Calculations on YLaTe2 (R-3m) with r2SCAN+rVV10 yield a nearest neighbours (Y–Te) of 3.08 Å and a nearest neighbours (La–Te) of 3.23 Å.

With r2SCAN+rVV10, we obtain for C6H10S2 (P2_1/c) an electron density of states mass of 6.2 m_e, an effective density of conduction states at 300 K of 3.9e+20 per cm³, a distance to the next conduction band of 0.00 eV, a hole mass of 1.9 m_e, a hole density of states mass of 2.2 m_e and an effective density of valence states at 300 K of 8.3e+19 per cm³.

With DFT-r2SCAN, we obtain for Rh5La2Ge4 (Fmmm) a permittivity at 633 nm (ε1) of 3.4 and a permittivity at 633 nm (ε2) of 15.

With DFT-r2SCAN, we obtain for Al2ZnSc2 (P4/mbm) a quadrupole coupling size (Zn) of 0.151 MHz, a highest NQR line (Zn) of 0.045 MHz, a field gradient Vzz (Al) of -2.54 ×10²¹ V/m², a field gradient's asymmetry (Al) of 0.47, a quadrupole coupling size (Al) of 9.01 MHz and a highest NQR line (Al) of 2.60 MHz.

Calculations on Pt3Rh3Zr2 (Pmmm) with DFT-r2SCAN yield a mean Bader basin volume (Zr) of 11.6 Å³, a mean Bader basin volume (Rh) of 15.9 Å³ and a mean Bader basin volume (Pt) of 18.2 Å³.

Calculations on La3TaO7 (Cmmm) with DFT-HSE06 yield a theoretical band gap of 5.11 eV. When La3TaO7 (orthorhombic weberite, Cmcm) is measured, the band gap is 4.6 eV.

With r2SCAN+rVV10, we obtain for ZnY3Te2 (Immm) an electrons per atom (filled shells, Y 4d) of 2.3, a band centre from the Fermi level (filled shells, Y 4d) of -2.10 eV, an electrons per atom (filled shells, Zn 3d) of 9.9, a band centre from the Fermi level (filled shells, Zn 3d) of -6.93 eV, an electrons per atom (filled shells, Te 5s) of 1.6 and a band centre from the Fermi level (filled shells, Te 5s) of -12.20 eV.

With DFT-r2SCAN, we obtain for colusite Cu13Ge3MoS16 (remark: metallic, and in good metals electrons carry most of the heat) a bulk over shear modulus of 2.36, a longitudinal sound speed of 5.31 km/s, a transverse sound speed of 2.77 km/s, a mean sound speed of 3.09 km/s, a Debye temperature of 353 K and a minimum lattice thermal conductivity of 0.89 W/(m K).

Calculations on LaPd2O4 (I41/a) with DFT-r2SCAN yield an electrons per atom (filled shells, La 5d) of 1.1, a band centre from the Fermi level (filled shells, La 5d) of -3.66 eV, an electrons per atom (filled shells, La 4f) of 0.2, a band centre from the Fermi level (filled shells, La 4f) of -2.44 eV, an electrons per atom (filled shells, Pd 4d) of 8.4 and a band centre from the Fermi level (filled shells, Pd 4d) of -2.78 eV.

Calculations on La2Ni4AlSn3 (P-4m2) with DFT-r2SCAN yield a mean Bader charge (La) of 1.52 e, a mean Bader charge (Ni) of -0.84 e, a mean Bader charge (Al) of 1.05 e and a mean Bader charge (Sn) of -0.24 e.

Calculations on MgAl2Te2Se2 (P1) with r2SCAN+rVV10 yield a theoretical least direct gap of 2.78 eV and a theoretical band gap with spin-orbit coupling of 2.63 eV.

With DFT-r2SCAN, we obtain for PtPd2La2 (Immm) a mean Bader charge (La) of 1.50 e, a mean Bader charge (Pd) of -0.90 e and a mean Bader charge (Pt) of -1.20 e.